Calculated properties

short-circuited Pt(001)/PbTiO3(001)/Pt(001) capacitor with a tetragonal P4mm film, 17 cation planes thick, ending in TiO2, fcc Pt strained to fit the film, abrupt single-domain model, with Zr in place of all the outermost cations at its top interface
functional: r2SCAN+rVV10
remark: not checked against measurements; a band edge is near the Fermi level in r2SCAN+rVV10, so carriers may spill into the film
Δ[(φn,top + φn,bottom)/2] between polarization states (up − down): 0.92 eV

first intermediate in the aqueous cleavage of the B-O bond of B(OH)F-OSi(OH)3 (a cluster model of borosilicate glass) by HF with H3O⁺, 3 further explicit waters, etchant at 1 mol/L, its parts already together, associative path; at this point: adduct
functional: B3LYP-D4/C-PCM
r(B–O_leaving): 1.435 Å